{"formula": "α-PdCl2(110)", "case": "reaction Pd* + 2 Cl* + 2 CH3OH(g) → Pd vacancy + Pd(OCH3)2(g) + 2 HCl(g) at a top Pd atom (originally bonded to 4 Cl), 1.55 nm² cell", "xc": "HSE06-D3(BJ)//r2SCAN+rVV10", "remark": "r2SCAN+rVV10 missed its lab check on which materials etch", "overall energy of reaction per atom etched [eV]": 7.00}
{"formula": "rutile SnO2(110) fluorinated to a coverage of 9.3 F atoms/nm²", "case": "reaction Sn* + 4 F* + 2 PEt3(g) → Sn vacancy + SnF4(PEt3)2(g) at a top Sn atom (originally bonded to 5 O and 1 F), 1.29 nm² cell", "xc": "ωB97M-V//r2SCAN+rVV10", "remark": "not checked against measurements; sensitive to the slab's thickness", "overall energy of reaction per atom etched [eV]": 3.21}
{"formula": "GaF3(01-12) at its fivefold site", "case": "reaction Ga* + 3 F* + 2 SiBr4(g) → Ga vacancy + GaFBr2(g) + 2 SiFBr3(g) at a top Ga atom (originally bonded to 5 F), 2.01 nm² cell", "xc": "r2SCAN+rVV10", "remark": "this method missed its lab check on which materials etch", "overall energy of reaction per atom etched [eV]": 2.57}
{"formula": "fivefold site on the (01-12) surface of FeF3", "case": "reaction Fe* + 3 F* + CH4(g) → Fe vacancy + FeF2(CH3)(g) + HF(g) at a top Fe atom (originally bonded to 5 F), 1.33 nm² cell", "xc": "RPBE//r2SCAN+rVV10", "remark": "r2SCAN+rVV10 missed its lab check on which materials etch", "overall energy of reaction per atom etched [eV]": 3.44}
{"formula": "(110) facet of MgF2", "case": "reaction Mg* + 2 F* + CH3SH(g) → Mg vacancy + MgF(SCH3)(g) + HF(g) at a top Mg atom (originally bonded to 5 F), 1.58 nm² cell", "xc": "RPBE//r2SCAN+rVV10", "remark": "r2SCAN+rVV10 missed its lab check on which materials etch", "overall energy of reaction per atom etched [eV]": 5.03}
{"formula": "bare monoclinic ZrO2(-111)", "case": "reaction Zr* + 4 CH3OH(g) → Zr vacancy holding 4 H + Zr(OCH3)4(g) at a top Zr atom (originally bonded to 6 O), 1.33 nm² cell", "xc": "r2SCAN+rVV10", "remark": "this method missed its lab check on which materials etch", "overall energy of reaction per atom etched [eV]": -0.54}
{"formula": "clean hexagonal La2O3(0001) surface", "case": "reaction La* + 3 HCl(g) + 2 NH3(g) → La vacancy holding 3 H + LaCl3(NH3)2(g) at a top La atom (originally bonded to 6 O), 1.20 nm² cell", "xc": "HSE06-D3(BJ)//r2SCAN+rVV10", "remark": "not checked against measurements", "overall energy of reaction per atom etched [eV]": -3.27}
{"formula": "(111) facet of CdF2", "case": "reaction Cd* + 2 F* + Ga(NMe2)3(g) → Cd vacancy + CdF(NMe2)(g) + GaF(NMe2)2(g) at a top Cd atom (originally bonded to 7 F), 1.50 nm² cell", "xc": "RPBE//r2SCAN+rVV10", "remark": "r2SCAN+rVV10 missed its lab check on which materials etch", "overall energy of reaction per atom etched [eV]": 2.14}
{"formula": "(110) facet of CuBr", "case": "reaction Cu* + Br* + 2 NH3(g) → Cu vacancy + CuBr(NH3)2(g) at a top Cu atom (originally bonded to 3 Br), 1.78 nm² cell", "xc": "rev-vdW-DF2//r2SCAN+rVV10", "remark": "not checked against measurements; the whole slab distorted, so it may not be the real surface", "overall energy of reaction per atom etched [eV]": 0.40}
{"formula": "(-111) facet of HfF4", "case": "reaction Hf* + 4 F* + 2 Sn(acac)2(g) → Hf vacancy + HfF2(acac)2(g) + 2 SnF(acac)(g) at a top Hf atom (originally bonded to 6 F), 1.78 nm² cell", "xc": "rev-vdW-DF2//r2SCAN+rVV10", "remark": "r2SCAN+rVV10 missed its lab check on which materials etch", "overall energy of reaction per atom etched [eV]": 1.47}
{"formula": "amorphous-phase ZrF4", "case": "reaction Zr* + 4 F* + 3 H2(g) → Zr vacancy + ZrH3F(g) + 3 HF(g) at a top Zr atom (originally bonded to 6 F), 1.39 nm² cell", "xc": "HSE06-D3(BJ)//r2SCAN+rVV10", "remark": "r2SCAN+rVV10 missed its lab check on which materials etch; one site of one small amorphous model", "overall energy of reaction per atom etched [eV]": 9.28}
{"formula": "amorphous-phase AlF3", "case": "reaction Al* + 3 F* + NH3(g) → Al vacancy + AlF3(NH3)(g) at a top Al atom (originally bonded to 5 F), 1.39 nm² cell", "xc": "rev-vdW-DF2//r2SCAN+rVV10", "remark": "not checked against measurements; one site of one small amorphous model", "overall energy of reaction per atom etched [eV]": 1.98}
{"formula": "(10-10) facet of LaCl3", "case": "reaction La* + 3 Cl* + CH3SH(g) → La vacancy + LaCl2(SCH3)(g) + HCl(g) at a top La atom (originally bonded to 8 Cl), 1.96 nm² cell", "xc": "HSE06-D3(BJ)//r2SCAN+rVV10", "remark": "r2SCAN+rVV10 missed its lab check on which materials etch", "overall energy of reaction per atom etched [eV]": 5.94}
{"formula": "amorphous-phase HfOF2", "case": "reaction Hf* + 4 F* + 2 SiI4(g) → Hf vacancy + HfF2I2(g) + 2 SiFI3(g) at a top Hf atom (originally bonded to 6 F), 1.39 nm² cell", "xc": "RPBE//r2SCAN+rVV10", "remark": "r2SCAN+rVV10 missed its lab check on which materials etch; one site of one small amorphous model", "overall energy of reaction per atom etched [eV]": 0.52}
{"formula": "(100) facet of LiF", "case": "reaction Li* + F* + DME(g) → Li vacancy + LiF(DME)(g) (DME = 1,2-dimethoxyethane) at a top Li atom (originally bonded to 5 F), 1.18 nm² cell", "xc": "rev-vdW-DF2//r2SCAN+rVV10", "remark": "not checked against measurements", "overall energy of reaction per atom etched [eV]": 2.67}
{"formula": "fluorinated bixbyite Y2O3(111), with 3.1 F per nm²", "case": "reaction Y* + 3 F* + SiH4(g) → Y vacancy + YHF2(g) + SiH3F(g) at a top Y atom (originally bonded to 3 O and 3 F), 1.94 nm² cell", "xc": "ωB97M-V//r2SCAN+rVV10", "remark": "r2SCAN+rVV10 missed its lab check on which materials etch", "overall energy of reaction per atom etched [eV]": 10.20}
{"formula": "bulk ScF3", "sg": "Pm-3m", "case": "etch reaction ScF3(s) + NMe3(g) → ScF3(NMe3)(g)", "xc": "RPBE//r2SCAN+rVV10", "remark": "only r2SCAN+rVV10 has a lab check's verdict", "overall energy of reaction per atom etched [eV]": 1.27}
{"formula": "(110) facet of CuCl", "case": "reaction Cu* + Cl* + Htfac(g) → Cu vacancy + Cu(tfac)(g) + HCl(g) (tfac = trifluoroacetylacetonate) at a top Cu atom (originally bonded to 3 Cl), 1.60 nm² cell", "xc": "ωB97M-V//r2SCAN+rVV10", "remark": "r2SCAN+rVV10 missed its lab check on which materials etch; the whole slab distorted, so it may not be the real surface", "overall energy of reaction per atom etched [eV]": 2.91}
{"formula": "crystalline CaF2", "sg": "Fm-3m", "case": "etch reaction CaF2(s) + 2 HNMe2(g) → Ca(NMe2)2(g) + 2 HF(g)", "xc": "ωB97M-V//r2SCAN+rVV10", "remark": "only r2SCAN+rVV10 has a lab check's verdict", "overall energy of reaction per atom etched [eV]": 7.98}
{"formula": "uncovered (110) surface of GeO2 in the rutile structure", "case": "reaction Ge* + 4 Hhfac(g) → Ge vacancy holding 4 H + Ge(hfac)4(g) at a top Ge atom (originally bonded to 5 O), 1.43 nm² cell", "xc": "r2SCAN+rVV10", "remark": "this method missed its lab check on which materials etch; sensitive to the slab's thickness", "overall energy of reaction per atom etched [eV]": -1.29}
{"formula": "crystalline CuCl2", "sg": "C2/m", "case": "etch reaction CuCl2(s) + 2 CF3COOH(g) → Cu(CF3COO)2(g) + 2 HCl(g)", "xc": "rev-vdW-DF2//r2SCAN+rVV10", "remark": "only r2SCAN+rVV10 has a lab check's verdict", "overall energy of reaction per atom etched [eV]": 2.00}
{"formula": "LaF3(0001)", "case": "reaction La* + 3 F* + 3 Htfac(g) → La vacancy + La(tfac)3(g) + 3 HF(g) (tfac = trifluoroacetylacetonate) at a top La atom (originally bonded to 9 F), 1.33 nm² cell", "xc": "rev-vdW-DF2//r2SCAN+rVV10", "remark": "r2SCAN+rVV10 missed its lab check on which materials etch", "overall energy of reaction per atom etched [eV]": 4.68}
{"formula": "(01-12) facet of InF3", "case": "reaction In* + 3 F* + 3 CH3SH(g) → In vacancy + In(SCH3)3(g) + 3 HF(g) at a top In atom (originally bonded to 6 F), 1.17 nm² cell", "xc": "ωB97M-V//r2SCAN+rVV10", "remark": "r2SCAN+rVV10 missed its lab check on which materials etch", "overall energy of reaction per atom etched [eV]": 3.87}
{"formula": "crystalline PbF2", "sg": "Fm-3m", "case": "etch reaction PbF2(s) + 2 CH3OH(g) → Pb(OCH3)2(g) + 2 HF(g)", "xc": "HSE06-D3(BJ)//r2SCAN+rVV10", "remark": "only r2SCAN+rVV10 has a lab check's verdict", "overall energy of reaction per atom etched [eV]": 3.43}